Computed values

With DD-RSH-CAM, we obtain for Er on Al's site in Al8SbAs7 (space group F-43m) (an ordered alloy, on the 16e site with 4 As neighbours at a mean 2.48 Å) a distance from the Er atom to its nearest neighbour, As (charge 0) of 2.72 Å and a displacement of the Er atom from the lattice site (charge 0) of 0.06 Å.